We ran r2SCAN meta-GGA on chalcopyrite silver aluminum selenide (#122) (+1% strain applied along the [001] axis) and found that its static permittivity is 8.
When MgGaAsO (#29) is calculated with r2SCAN meta-GGA, the static permittivity is 12.
We ran r²SCAN+D3(BJ) on KClF6 (R-3) (+2.25% uniaxial strain along [11-20]) and found that its static permittivity is 11.
When ordered Sc0.2Al0.4Ga0.4N (#160) is calculated with GGA-PBEsol, the static permittivity is 11.
We ran GGA-PBEsol on aluminum vanadate (#12) and found that its static permittivity is 22.
We ran r²SCAN+D4 on rock-salt strontium oxide (-2.4% strain applied along the [111] axis) and found that its static permittivity is 16. Measurements on unstrained SrO (Fm-3m) find a static permittivity of 13.3 (273 K, at 2 MHz).
We ran GGA-PBEsol on RbBrF2 (#166) (under biaxial strain of -2.25% in the (0001) plane, other dimensions fixed) and found that its static permittivity is 5.
We ran r2SCAN meta-GGA on zirconia (#12) (lattice parameters set to SnO2 values) and found that its static permittivity is 14. Experiment gives ZrO2 (phase not stated) a static permittivity of 25 (gate dielectric).
When ordered Cd0.25Zn0.75S (#160) (P = 1.5 GPa) is calculated with GGA-PBEsol, the static permittivity is 9.
When potassium diiodoaurate (#12) is calculated with r2SCAN meta-GGA, the static permittivity is 5.
We ran GGA-PBEsol on rhombohedral perovskite potassium niobate and found that its static permittivity is 44. In the lab, KNbO3 (Amm2) shows a static permittivity of 700 (293 K, approximate value).
When YK2BiSeS3 (Pm) (on the lattice of YTl2BiSeS3) is calculated with GGA-PBEsol, the static permittivity is 19.
When RaP2O6 (#162) is calculated with r²SCAN+D4, the static permittivity is 10.
We ran r2SCAN meta-GGA on Na2ScSbTe4 (#10) and found that its static permittivity is 30.
We ran r2SCAN meta-GGA on Ba4H4At3Cl (#107) and found that its static permittivity is 10.
We ran r2SCAN meta-GGA on LiAgSc2S4 (#82) and found that its static permittivity is 8.
We ran r2SCAN meta-GGA on Mg2Cd3S4Se (Imm2) and found that its static permittivity is 8.
We ran GGA-PBEsol on B-tantalum pentoxide ((001) biaxial strain, ε = -0.5%) and found that its static permittivity is 32. In experiments on unstrained Ta2O5 (phase not stated), the static permittivity is 25 (298 K, approximate).
When Ca2Cl3F (#31) is calculated with r2SCAN meta-GGA, the static permittivity is 9.
We ran r2SCAN meta-GGA on MgZnCd2S2Se2 (Pm) and found that its static permittivity is 9.
We ran GGA-PBEsol on CsBaSrO6I (R3) and found that its static permittivity is 12.
We ran GGA-PBEsol on ordered In0.25Al0.75P0.5Sb0.5 (#8) (remark: doubtful) and found that its static permittivity is 14.
We ran r2SCAN meta-GGA on ordered Sn0.75Ge0.25C (#38) and found that its static permittivity is 12.
When ordered Ge0.5Si0.5SSe (#5) is calculated with GGA-PBEsol, the static permittivity is 9.